| crystal | case | theory | remark | energy of solution of cubic bixbyite Y2O3 with formation of monoclinic HfO2 [eV per Y] |
|---|---|---|---|---|
| a free-standing (101) film of 6 cation layers cut from tetragonal (P42/nmc) HfO2 | indexed on a 3.6 × 3.6 × 5.2 Å cell, with 2 H2O taken up on each face, doped with 2 Y for Hf and 1 O vacancy per 45 Å² cell, dopants in the outermost cation layer at the face with the lower vacuum level before doping | r2SCAN on r2SCAN+rVV10 geometries | not checked against measurements; includes the doped film's leaving its phase | -0.796 |